First-principles data

We ran r2SCAN meta-GGA on tetragonal Mn2Co2N (P4/mmm, No. 123) (biaxial ε∥ = +1%, (110) plane) and found that its magnetic moment per atom is 1.92 μB per atom.
We ran r2SCAN meta-GGA on tetragonal Sr3FeVO7 (I4mm, No. 107) and found that its magnetic moment per atom is 0.01 μB per atom.
When rhombohedral Na3Li2CoF8 (R-3m, No. 166) is calculated with r2SCAN meta-GGA, the magnetic moment per atom is 0.29 μB per atom.
When tetragonal MnTa2O6 (P4_2/mnm, No. 136) is calculated with PBE+U, the magnetic moment per atom is 0.56 μB per atom.
When hexagonal Fe2CoPt (P-6m2, No. 187) (lattice fixed to that of Fe2CoNi) is calculated with DFT (PBEsol) (remark: doubtful), the magnetic moment per atom is 1.19 μB per atom.
We ran r2SCAN meta-GGA on tetragonal Fe2Pt3Pd3 (P4mm, No. 99) and found that its magnetic moment per atom is 1.15 μB per atom.
When trigonal Ge2V2Te5 (P-3m1, No. 164) (P-3m1 ordering, 29% unlike pairs) is calculated with rVV10, the magnetic moment per atom is 0.45 μB per atom.
We ran r2SCAN meta-GGA on monoclinic MnVCrO4 (C2/c, No. 15) and found that its magnetic moment per atom is 0.00 μB per atom.
We ran DFT (PBE) on tetragonal MnFePd3Ni3 (P-4m2, No. 115) and found that its magnetic moment per atom is 1.21 μB per atom.
We ran r2SCAN meta-GGA on rhombohedral MnP2FeO6 (R3, No. 146) and found that its magnetic moment per atom is 0.10 μB per atom.
When B2 NiMn (Pm-3m, No. 221) (biaxial ε∥ = -2%, (001) plane) is calculated with DFT-LDA, the magnetic moment per atom is 2.16 μB per atom.
When rhombohedral GdYSb2 (R-3m, No. 166) is calculated with DFT (PBE), the magnetic moment per atom is 1.74 μB per atom.
We ran r2SCAN meta-GGA on orthorhombic Fe5Co2 (Fmmm, No. 69) and found that its magnetic moment per atom is 2.40 μB per atom.
We ran DFT (PBEsol) on hexagonal ordered Ru2Si0.25Ge0.75 (P-6m2, No. 187) and found that its magnetic moment per atom is 0.25 μB per atom.
We ran DFT (PBEsol) on hexagonal Ti2Fe3Ga (P6_3/mmc, No. 194) and found that its magnetic moment per atom is 0.54 μB per atom.
When rhombohedral LiVF3 (R-3, No. 148) (biaxial ε∥ = -1%, (0001) plane) is calculated with DFT (PBEsol), the magnetic moment per atom is 0.00 μB per atom.
When orthorhombic Ba4AlFeNb2O12 (Amm2, No. 38) is calculated with HSE06 hybrid DFT, the magnetic moment per atom is 0.25 μB per atom.
We ran DFT (PBEsol) on tetragonal VO2 (I4/mmm, No. 139) (opposite spins on successive (001) layers) and found that its magnetic moment per atom is 0.00 μB per atom.
We ran DFT (PBEsol) on orthorhombic RuFe (Cmmm, No. 65) (under 12 GPa pressure) and found that its magnetic moment per atom is 1.56 μB per atom.
We ran HSE06 hybrid DFT on H12CuSnN2O6 (P-1) (+1.5% biaxial strain in the (100) plane) and found that its magnetic moment per atom is 0.05 μB per atom.
When tetragonal Fe2As (P4/nmm, No. 129) (FM) is calculated with DFT (PBEsol), the magnetic moment per atom is 1.05 μB per atom.
When cubic Ni4TiPbO8 (F-43m, No. 216) (lattice fixed to that of Ni4TiGeO8) is calculated with r2SCAN meta-GGA, the magnetic moment per atom is 0.57 μB per atom.
When hexagonal MnCoP (P-62m, No. 189) is calculated with DFT (PBEsol), the magnetic moment per atom is 1.00 μB per atom. In experiments on MnCoP (Pnma), the saturation moment per atom is 1 μB (approximate).
We ran r2SCAN meta-GGA on orthorhombic Cs2Li3FeO4 (Ibam, No. 72) and found that its magnetic moment per atom is 0.50 μB per atom.